DFT results

zinc-blende ZnSe (F-43m), Li on Zn's site next to Li on Zn's site, charge 0, atom: Se with 1 Se at 2.45 Å, 1 Li at 2.52 Å and 2 Zn at 2.52 Å, 2.5 Å from the defect
functional: HSE06 ΔSCF on r2SCAN geometries
remark: such values missed their lab check, which had only other elements; less sure, as charge may have moved towards the hole
core-level Se 3d binding-energy shift (relative to the perfect crystal): 0.84 eV